Simulation summary

Formula & Space group & System & Theory & Remark & Result \\
\hline
aqueous Si-O scission with H2SO4 as the etching species (SiF3-OSi(OH)3 cluster for SiO2) & - & with 3 extra water molecules treated explicitly, 1 mol L⁻¹ preassembled etchant, via an associative pathway & ωB97M-V/SMD//B3LYP-D4 & this method missed its lab check & Gibbs energy of the reactant complex relative to the separated reactants (25 °C) 10.9 kJ/mol; Gibbs energy of the first intermediate relative to the separated reactants (adduct, 25 °C) 22.7 kJ/mol; Gibbs energy of the second transition state relative to the separated reactants (Si-O forms, 25 °C) 53.2 kJ/mol; Gibbs energy of the second intermediate relative to the separated reactants (adduct, 25 °C) 38.9 kJ/mol; Gibbs energy of the third intermediate relative to the separated reactants (adduct, 25 °C) 47.6 kJ/mol; Gibbs energy of the fourth transition state relative to the separated reactants (Si-O breaks, 25 °C) 58.3 kJ/mol \\
gas-phase ion-pair formation e⁻ + SiH(OMe)3 → Si(OMe)3⁺ + H⁻ + e⁻ & - & - & B2GP-PLYP-D3(BJ)//ωB97X-D3(BJ) & not checked against measurements & thermochemical threshold energy at 0 K 9.51 eV \\
solid Hf(C8H11)2Cl2 (C8H11 has SMILES Cc1c[c-](C)cc1C) & - & molecular crystal, space group C2/c, 2 formula units per primitive cell, hypothetical packing copied from the Zr analogue & rev-vdW-DF2 & - & density 2.010 g/cm³; lattice constant along the unique axis 6.632 Å \\
bare W(110) surface versus an amorphous Si3N4 surface with 4.3 NH2 per nm² and 4.3 NH per nm² & - & initial uptake of bis(ethylbenzene)molybdenum after the inhibitor butanal (100 Pa; a layer with a one-molecule gap in each cell wherever it stays), under 10 Pa of precursor & transition-state theory on r²SCAN+rVV10 (no better than guessing on published processes) & this method missed its lab check on sticking probabilities; first steps on ideal surfaces, not a film's selectivity; one patch of a glass that a learned potential made; the slab has a lower form; this approach missed its lab check on selectivity; uptake on Si3N4 is rough; uptake on W(110) may be too high & log10 of the uptake rate on W(110) over that on Si3N4 (150 °C) 18.1; log10 of the uptake rate on W(110) over that on Si3N4 (250 °C) 15.2; log10 of the uptake rate on W(110) over that on Si3N4 (350 °C) 12.9 \\
the reaction CH3N(CH)NH2* → CH3NCH* + NH2* on Co(0001) & - & - & RPBE//rev-vdW-DF2 & not checked against measurements & reaction energy (each species adsorbed separately) -1.59 eV \\
β-Si3N4 & P63/m, No. 176 & Se_N, nitrogen site having 3 silicon neighbours, mean distance 1.73 Å, excess of spin-up over spin-down worth 1 μB at charge 0 and 0 μB at charge -1 & DD-r²SCAN + one-dimensional multiphonon theory with HSE06 coupling & one charge is never the lowest (negative U); such values missed their lab check badly, and real capture can be far faster & direct multiphonon capture cross-section at 300 K (electron capture at charge 0) 9.4e-18 cm² \\
amorphous W39Si23N38 with one added Mo atom & - & starting positions at the largest voids, after relaxation, mean over sites & PBEsol on r²SCAN geometries & not checked against measurements; a learned potential made the glass; the glass settled further at some sites & solution energy (against bulk Mo) -0.22 eV \\
perovskite-phase BaTiO3 & - & (001) film clamped to the lattice of SrMoO3, space group Cm, pseudocubic axes a ≤ b & LDA & the same calculation in r2SCAN+rVV10 missed its lab check; the cell is polar, so this may be a frozen ferroelectric's response; r2SCAN+rVV10 missed a lab check of how strain shifts anatase's soft mode & soft-mode frequency along a 72 cm-1; soft-mode frequency along b 72 cm-1; soft-mode frequency along c 83 cm-1; soft-mode share of the ionic permittivity along a 0.58; soft-mode share of the ionic permittivity along b 0.58; soft-mode share of the ionic permittivity along c 0.12 \\
amorphous InGaZnO4 (cooled at 270 K/ps) & - & O atom (of those within 4 Å) whose 1s level changes most at an O vacancy (charge +2) & LAK with a full core hole on r²SCAN geometries & such values missed their lab check; a learned potential made the glass; some sites aren't minima in HSE06; some sites include a lasting rearrangement of the glass & centroid of the O K-edge absorption (over 528 to 548 eV, with 1 eV broadening, calibrated to ZnO's measured peak, mean over 16 sites) 538.51 eV; centroid of the O K-edge absorption (over 528 to 548 eV, with 1 eV broadening, calibrated to ZnO's measured peak, lowest of 16 sites) 538.05 eV; centroid of the O K-edge absorption (over 528 to 548 eV, with 1 eV broadening, calibrated to ZnO's measured peak, highest of 16 sites) 538.80 eV; scatter (1σ) of the centroid of the O K-edge absorption (over 16 sites) 0.23 eV; centroid of the O K-edge absorption (over 528 to 548 eV, with 1 eV broadening, calibrated to ZnO's measured peak, mean over the 3 sites where it's bonded to 1 In and 2 Ga) 538.43 eV; centroid of the O K-edge absorption (over 528 to 548 eV, with 1 eV broadening, calibrated to ZnO's measured peak, mean over the 4 sites where it's bonded to 1 In, 1 Ga and 2 Zn) 538.44 eV \\
single Li atom on suspended graphene with a hexavacancy (one C6 ring missing) whose 6 rim atoms are each saturated with one H & - & transition state for permeation through the layer & r²SCAN+rVV10 & - & distance from the sheet's mid-plane 0.00 Å; Bader charge of Li 0.91 e; shortest Li-H distance 1.74 Å; shortest Li-C distance 2.25 Å; deformation energy of the sheet 0.86 eV \\
rutile SnO2 & - & Ca_Sn & HSE06 & - & distance from the Ca atom to its nearest neighbour, O (charge +1) 2.09 Å; displacement of the Ca atom from the lattice site (charge +1) 0.34 Å; distance from the Ca atom to its nearest neighbour, O (charge 0) 2.19 Å; displacement of the Ca atom from the lattice site (charge 0) 0.00 Å; distance from the Ca atom to its nearest neighbour, O (charge -1) 2.18 Å; displacement of the Ca atom from the lattice site (charge -1) 0.10 Å \\
atomic O adsorbed on Mo(110) precovered with 2.3 (Cp) per nm² & - & 1.75 nm² cell & optB88-vdW//rev-vdW-DF2 & the same calculation in rev-vdW-DF2 missed its lab check on clean surfaces; the clean surface's cell may differ in width & change in adsorption energy from the clean surface (positive if weaker) -0.08 eV \\
Al & Fm-3m, No. 225 & tensile loading in the [100] direction, uniaxial stress state & r2SCAN & - & true tensile stress (at 1% tensile strain) 0.98 GPa; true tensile stress (at 2.5% tensile strain) 2.42 GPa; true tensile stress (at 5% tensile strain) 4.63 GPa; true tensile stress (at 7.5% tensile strain) 6.63 GPa; true tensile stress (at 10% tensile strain) 8.46 GPa; true tensile stress (at 12.5% tensile strain) 9.99 GPa \\
gas-phase reaction Ru(C2H5)Cp(CO)2 + Si(O)(OSiH3)3 → Ru(CH3CH)Cp(CO)2 + Si(OH)(OSiH3)3 & - & second reactant: a molecular model of a non-bridging oxygen, which is an Si-O radical; surface modeled: silica & ωB97X-D3(BJ) & - & reaction entropy at 298 K and 1 bar 4.4 J/(mol K); zero-point contribution to the reaction enthalpy -6.7 kJ/mol \\
an isolated pair of neutral Fe atoms & - & lowest electronic state found, relative to the separate atoms & scalar-relativistic ωB97M-V & not checked against measurements & interaction energy (2 Å apart) 0.583 eV \\
hydroxylated α-Al2O3(0001), with 15.3 bridging OH per nm² & - & surface O atom (bonded to H and Al, and to B of the adsorbate; donating 2 H bonds to O; 0.3 Å above the adsorbate-free surface's top heavy atom) beside intact adsorbed BMe3, coverage 0.73 per nm² & r²SCAN ΔSCF on r²SCAN+rVV10 geometries & its lab check passed, but had no case like this & core-level O 1s binding energy (from the vacuum level of the adsorbate-free surface, calibrated to one measured line) 536.10 eV; core-level O 1s binding-energy shift (relative to the substrate's own line) 1.86 eV; initial-state part of the O 1s shift (relative to the substrate's own line) 1.54 eV; final-state (screening) part of the O 1s shift (relative to the substrate's own line) 0.32 eV \\